Simulation summary

A neutral Co vacancy (16-fold site) in NbCo5 in F-43m (24-atom cell) was studied in HSE06 hybrid DFT, where its DOS within ~0.4 eV of E$_{F}$ equals 0.364 states/eV per atom, its spin polarization around the Fermi energy equals -13.02 %, its total magnetic moment per cell equals 29.78 μB and its maximum local spin moment equals 1.940 μB. RhTa in P2/m, monoclinic was studied in DFT (PBEsol), where its volume per atom equals 15.4 Å³/atom. Within HSE06 hybrid DFT, Si replacing C (SiC) (site 3 of 3) in Cu$_{2}$C$_{3}$S$_{3}$ in P$\bar{1}$, triclinic (with 16.7% silicon) is found to have a DOS within ~0.4 eV of E$_{F}$ of 0.173 states/eV per atom. Within HSE06 hybrid DFT, Ag replacing Zn (AgZn) in ordered Mg$_{0.25}$Hg$_{0.5}$Zn$_{0.25}$Te in P3m1, trigonal (1 of 4 replaced) (remark: doubtful: it includes the strain energy of another functional's geometry) is found to have a substitutional energy of 1.36 eV. Within WC, a neutral Al-on-Sb antisite (site 5 of 6) in Ga6AlAsSb6 in R3m (42-atom cell, from the pure elements) (remark: doubtful: it includes the strain energy of another functional's geometry) is found to have a ΔE$_{f}$ of 1.51 eV. The (100) facet of Ga$_{2}$Zn$_{2}$Sc in I4/mmm, tetragonal (5.9 Å thick layer) was studied in HISS, where its theoretical band-gap energy equals 0.00 eV. The (11$\bar{2}$0) facet of ordered Nb$_{2}$BSn$_{0.5}$Ge$_{0.5}$ in P$\bar{6}$m2, hexagonal (8.2 Å thick layer) was studied in r2SCAN meta-GGA, where its work function Φ equals 3.95 eV. La$_{6}$As$_{3}$BiSb$_{2}$ in C2/m, monoclinic was studied in WC (remark: doubtful: it includes the strain energy of another functional's geometry), where its formation energy from the elements equals -1.32 eV/atom.